We ran RPBE//rev-vdW-DF2 on splitting of CH₂C(O)CHC(C)O* into co-products CH₂C(CH)O* and CCO* on the (101̄1) face of ruthenium (remark: not checked against measurements) and found that its ΔE_rxn (species adsorbed separately) is -0.39 eV.
We ran optB88-vdW//r²SCAN+rVV10 on the reaction SiH3(NiPr2) → SiH2(NiPr2)* + H* (SiH3(NiPr2) = (diisopropylamino)silane) on clean molybdenum (110) surface (1.12 nm² supercell) (remark: not checked against measurements) and found that its reaction energy with the products still adsorbed, referenced to the separated reactants is -3.20 eV.
We ran HSE06-D3(BJ)//r²SCAN+rVV10 on the etch step (*O)2ZrF2 + HF(g) + H2O(g) → (*O)ZrF3···*OH + H2O(g) (HF adding across the Zr-O back bond, with H2O as the proton's relay; once the site has reacted with 1 HF; Zr in place of the reacting Si atom; the site also has a dative bond to *OH) on α-cristobalite SiO2(101) with 4.9 single silanols per nm² (1.63 nm² cell) (remark: not checked against measurements; the product is barely a minimum) and found that its reaction energy before product desorption (relative to isolated reactants) is -1.48 eV and its desorption energy E_des of the volatile product is 0.84 eV.